First-principles data

r2SCAN run on NaLiMgSi (F-43m) finished: distance to the convex hull = 49 meV per atom, cohesive energy = 2.40 eV/atom, ρ = 1.89 g/cm3
r2SCAN run on Pr₂Pd₂Cd (P4/mbm) finished: elastic stiffness constant C11 = 100 GPa, elastic stiffness constant C12 = 62.6 GPa, elastic stiffness constant C13 = 65.6 GPa, elastic stiffness constant C33 = 109 GPa, elastic stiffness constant C44 = 35.1 GPa, elastic stiffness constant C66 = 33.9 GPa